First-principles data

compound  space group  system  functional  r2SCAN+G0W0 band gap with SOC [eV]  CBM exchange splitting Δex (G₀W₀/r²SCAN + SOC) [eV]  r2SCAN+G0W0+SOC separation between the conduction band edge and the lowest unoccupied d state [eV]
nickel tellurite  Pnma  start: r²SCAN  spin-polarised G₀W₀@r2SCAN (with r2SCAN+U's spin-orbit coupling added)  3.80  0.00  0.00
F8MnNi  Imm2  start: r²SCAN  spin-polarised G₀W₀@r2SCAN (with PBEsol+U's spin-orbit coupling added)  3.09  0.00  0.00